Computed values

Mg$_{5}$FeSiO$_{8}$ (space group Immm, no. 71) / HSE06 / formation energy -2.65 eV/atom
CaYCrNbO$_{6}$ (space group Pc, no. 7) / r²SCAN / formation energy -3.10 eV/atom
Sr2Cu(BO3)2 (space group P21/c) / r²SCAN / formation energy -2.62 eV/atom
Si$_{12}$AsN$_{15}$ (space group P3, no. 143) / HSE06 / formation energy -1.02 eV/atom
Ba$_{3}$VSe$_{5}$ (space group I4/mcm, no. 140) / r2SCAN+rVV10 / formation energy -1.88 eV/atom
Ta3Au2N2 (space group P63/mmc) / r²SCAN / formation energy -0.76 eV/atom
Fe$_{3}$RuPd$_{12}$ (space group P4/mmm, no. 123) / r²SCAN / formation energy -0.08 eV/atom
LiMnO4 (space group C2/m) / r2SCAN+rVV10 / formation energy -1.50 eV/atom
Ni$_{5}$FeO$_{6}$ (space group C2/m, no. 12) / r2SCAN+U / formation energy -1.26 eV/atom
Zr$_{6}$RuSb$_{2}$ (space group P$\bar{6}$2m, no. 189) / r²SCAN / formation energy -0.66 eV/atom
VAs$_{2}$ (space group I4/mcm, no. 140) / r²SCAN / formation energy -0.34 eV/atom
Ba$_{2}$YRe$_{2}$Co$_{2}$Si$_{4}$ (space group I$\bar{4}$m2, no. 119) / r²SCAN / formation energy -0.42 eV/atom
LuCuO$_{2}$ (space group R$\bar{3}$m, no. 166) / r²SCAN / formation energy -2.56 eV/atom
CuMg$_{12}$Zn$_{2}$MoTe$_{16}$ (space group I$\bar{4}$2m, no. 121) / r2SCAN+rVV10 / formation energy -0.76 eV/atom
Ti$_{3}$NbTc$_{4}$ (space group I4/mmm, no. 139) / r²SCAN / formation energy -0.53 eV/atom
CuW$_{2}$O$_{6}$ (space group Immm, no. 71) / r2SCAN+U / formation energy -1.85 eV/atom
ZnTa2S6 (space group P-31m) / r2SCAN+D4 / formation energy -0.97 eV/atom
BaCuGeN (space group P4/nmm, no. 129) / PBEsol / formation energy -0.43 eV/atom
MgSi4As18 (space group Pbam) / r2SCAN+rVV10 / formation energy -0.04 eV/atom
Hf17Ge18 (space group Cmcm) / r²SCAN / formation energy -0.65 eV/atom
KSc$_{11}$Se$_{16}$ (space group R$\bar{3}$m, no. 166) / r²SCAN / formation energy -1.93 eV/atom
CdIn$_{3}$GeN$_{5}$ (space group P2$_{1}$, no. 4) / r²SCAN / formation energy -0.08 eV/atom
AuZn16Ge8Si8As31 (space group P1) / r2SCANh / formation energy -0.25 eV/atom
Na$_{3}$Sr$_{2}$TaO$_{6}$ (space group Fddd, no. 70) / r²SCAN / formation energy -2.65 eV/atom
Rh$_{4}$In$_{3}$Bi (space group Im$\bar{3}$m, no. 229) / r2SCAN+rVV10 / formation energy -0.30 eV/atom
CaRh$_{3}$Ga$_{2}$ (space group P6/mmm, no. 191) / PBEsol / formation energy -0.63 eV/atom
Th$_{3}$Al$_{2}$C (space group I4/mmm, no. 139) / r²SCAN / formation energy -0.05 eV/atom
CaNiSn$_{2}$ (space group Cmcm, no. 63) / r²SCAN / formation energy -0.47 eV/atom
RbCa$_{2}$AsI$_{2}$ (space group P$\bar{3}$m1, no. 164) / r2SCAN+rVV10 / formation energy -1.64 eV/atom
Ge$_{9}$N$_{10}$ (space group P6$_{3}$/m, no. 176) / r²SCAN / formation energy -0.05 eV/atom
ruarsite (RuAsS) / HSE06 / formation energy -0.68 eV/atom
Zn$_{2}$GaF$_{7}$ (space group P$\bar{1}$, no. 2) / r²SCAN / formation energy -2.69 eV/atom